Simulation summary

Crystal & Space group & Method & Average distance from Ir to its 6 nearest neighbors [Å] \\
\hline
Pt3IrSi4 & Cm & r2SCAN & 2.478 \\